First-principles data

Formula & Space group & Theory & r²SCAN intraband plasma frequency with spin-orbit coupling correction, if any [eV] \\
\hline
hexagonal Ti₂TaAlC₂ & P6₃/mmc & the bands' velocities (r2SCAN, with PBEsol's spin-orbit correction) & 2.84 \\
B2 W₀.₅Mo₀.₅ & - & the bands' velocities (r2SCAN, with PBEsol's spin-orbit correction) & 6.92 \\
tetragonal HfTa₂N & P4/nmm & the bands' velocities (r2SCAN, with PBEsol's spin-orbit correction) & 4.42 \\
trigonal LiHf₃Te₆ & P3̄m1 & the bands' velocities (r2SCAN, with PBEsol's spin-orbit correction) & 2.50 \\
orthorhombic ZrSnGe & Cmcm & the bands' velocities (r2SCAN, with PBEsol's spin-orbit correction) & 2.86 \\
tetragonal tungsten silicide & I4/mmm & the bands' velocities (r2SCAN, with PBEsol's spin-orbit correction) & 2.65 \\
ScPb & I41/amd & the bands' velocities (r2SCAN, with PBEsol's spin-orbit correction) & 2.55 \\
TaN & P-62m & the bands' velocities (r2SCAN, with PBEsol's spin-orbit correction) & 3.20 \\